Computed values

At the LAK level, Cs6TaNbPo8 (P-43m) (remark: doubtful: it includes the strain energy of another functional's geometry) shows a formation energy referenced to the I-43m phases of Cs3TaPo4 and Cs3NbPo4 of 0.019 meV/atom.